DFT results

| Crystal | Space group | Method | Remark | Highest optical phonon frequency at Γ [cm-1] |
|---|---|---|---|---|
| Ga2IrSr2 | C2/m, No. 12 | MACE-MPA-0 (machine-learned potential) | without LO-TO splitting | 183 |
| Fe3Ta | Pm-3m, No. 221 | MACE-MPA-0 (machine-learned potential) | without LO-TO splitting | 196 |
| Mg4AuCu2Ga | R-3m | MACE-MPA-0 (machine-learned potential) | without LO-TO splitting | 243 |
| AuNaO4Sr2 | P4/mmm, No. 123 | SevenNet-l3i5 (machine-learned potential) | without LO-TO splitting | 595 |